Ba9Pd6O2 (space group P-62m)
functional: r²SCAN
bulk modulus: 32 GPa

tetragonal Ba3Ho2O5Cl2 (space group #139)
functional: r²SCAN
volume: 20 Å³/atom

trigonal Ti6NbV7S26 (titanium niobium vanadium sulfide) (space group #147), (11-21) surface
functional: r²SCAN
surface energy: 0.4 J/m2

orthorhombic Rb2ZnSe2 (rubidium zinc selenide) (space group #72)
functional: r2SCAN+rVV10
formation energy: -1.2 eV/atom

Mn4Ge3Si (space group R3)
functional: r²SCAN
shear modulus: 81 GPa
Young's modulus: 191 GPa

tetragonal CaY2AlO5Cl (space group #129)
functional: r2SCAN+rVV10
bulk modulus: 89 GPa

monoclinic Hf2Ti2C3 (hafnium titanium carbide) (space group #12)
functional: r²SCAN
bulk modulus: 193 GPa

SiTeS (space group P21/c)
functional: HSE06+D3
theoretical least direct gap: 2.60 eV
theoretical band gap with spin-orbit coupling: 2.47 eV
density: 3.84 g/cm³
energy above competing phases: 36 meV/atom

monazite-type YPO4
functional: r²SCAN
density: 4.48 g/cm³
energy above competing phases: 38 meV/atom
cohesive energy: 6.41 eV/atom
measured: YPO4 (xenotime, I41/amd): density 4.277 g/cm³ (X-ray density)

cubic CaPt3Ti4O12 (calcium platinum titanium oxide) (space group #204), (110) surface
functional: r²SCAN
surface energy: 1.1 J/m2

CdSb2O6 (space group P321)
functional: r2SCAN+rVV10
density: 6.78 g/cm³
energy above competing phases: -44 meV/atom
cohesive energy: 4.28 eV/atom

rhombohedral SrScS2 (strontium scandium sulfide) (space group #166)
functional: r²SCAN
shear modulus: 51 GPa
Young's modulus: 124 GPa